With HSE06, we obtain for Rb4NaAgLi2Te4 (space group I-42m) an energy of formation of -1.1 eV/atom.
With WC, we obtain for FeAs (space group I4<sub>1</sub>md, No. 109) a net moment of 1.0 μB/atom.
Calculations on MoSeTe (space group Cm) (-0.5% biaxial strain in the (100) plane) with r2SCAN+rVV10 (remark: doubtful) yield a mean electron mass of 0.77 m_e.
Calculations on Sb<sub>4</sub>Te<sub>3</sub> (space group R-3m, No. 166) (-4.5% uniaxial strain along [11-20]) with LDA+SOC (remark: doubtful: it relaxed to a cell whose proportions differ from the given one's by over 8%) yield a volume of 30 Å³/atom.
Calculations on Zn2In2GaGe (space group P-1) (P-1 order with 67% unlike pairs) with PBEsol yield an energy of formation of 0.1 eV/atom.
Calculations on HfFe<sub>2</sub>Ge (space group Fm-3m, No. 225) with HSE06 yield an energy of formation of 0.0 eV/atom.
Calculations on Lu<sub>2</sub>NbVO<sub>8</sub> (space group C2, No. 5) (at 1.5 GPa) with PBEsol yield a longest distance from Lu to its first shell of neighbours of 2.395 Å and a change in volume of -1.018 %.
With r2SCAN+rVV10, we obtain for SnTa<sub>2</sub>Te<sub>5</sub>Se (space group Cm, No. 8) a density of 7.743 g/cm³, a mean distance to the nearest neighbour of 2.792 Å, a lattice constant a of 13.49 Å, a lattice constant b of 3.533 Å, a lattice constant c of 11.49 Å and a β of the conventional cell of 110.2 °.
Calculations on SrPbGe<sub>2</sub>O<sub>6</sub> (space group Fm-3m, No. 225) (+1.5% uniaxial strain along [111], other dimensions held) with r²SCAN yield an energy relative to the unstrained cell of 2.944 meV/atom and a uniaxial stress, positive in tension of 5.725 GPa.
Calculations on Rh5GaP (space group P4/mmm) with optB88-vdW yield an energy of formation of -0.4 eV/atom.
Calculations on HgZn<sub>3</sub>STe<sub>3</sub> (space group R3m, No. 160) with PBE0-1/3 yield a computed smallest direct gap of 1.711 eV.
With LDA, we obtain for C<sub>3</sub>H<sub>9</sub>IPb (space group P2<sub>1</sub>/m, No. 11) (remark: doubtful: it includes the strain energy of another functional's geometry) an energy of formation of -0.1 eV/atom.